HSE06 gives a Hg-for-Sb substitution (site 2 of 3) in Ge2BiSb3Te8 (Cm) (1 in every 9 substituted) a computed largest gap near EF of 0.320 eV and a computed E_LUMO − E_HOMO of 0.000 eV.